When the Fe-Ni-Pd compound Fe2NiPd [P4/mmm] is calculated with PBEsol (remark: doubtful), the average band velocity magnitude at EF is 4.753 10⁵ m/s.
When ordered Hf0.125Ti0.875O2 [P1] (under uniaxial strain of +1% in the [001] direction) is calculated with HSE06, the calculated minimum direct band gap is 3.948 eV.